Calculated properties

| Formula | Space group | System | Method | Result |
|---|---|---|---|---|
| Cu2O | Pn-3m | +1.5% uniaxial strain along [001], other dimensions held | PBE+D3(BJ) | energy difference ΔE with respect to the unstrained lattice 0.969 meV atom⁻¹; uniaxial stress (tension positive) 1.906 GPa |
| Ag2BiPO6 | R3 | - | LDA | calculated band-gap energy 0.00 eV |